First-principles data

NiCoSi in Pnma by DFT (r2SCAN) -> density of states N(E) averaged over approximately E_F ± 0.4 eV 0.667 states/eV per atom
Zr3Nb3Hg2 in P321, 3 + 3 superlattice by DFT-LDA -> density of states N(E) averaged over approximately E_F ± 0.4 eV 1.015 states/eV per atom